Computed values

Q: What does r²SCAN give for TlIn₄I₅ (R-3m)?
A: The volume is 42.7 Å³ per atom.

Task: estimate the HISS result for Hf₆InGaN (P3m1).
Answer: volume 18.9 Å³ per atom